When CoNiSi2 [P21/m] (2 + 2 superlattice) is calculated with GGA-PBEsol, the magnetization M is 0.1 μ_B/atom.
When FeRuPt [I4mm] is calculated with r²SCAN (remark: not the ground state; doubtful), the magnetization M is 0.8 μ_B/atom.
When GdZn2SiGe [P4/mmm, No. 123] (1/1 SL) is calculated with BEEF-vdW, the magnetization M is 1.4 μ_B/atom.
We ran GGA-PBEsol on MgMnW2O8 [P-1, No. 2] (2/2 SL) (remark: not the ground state) and found that its magnetization M is 0.4 μ_B/atom.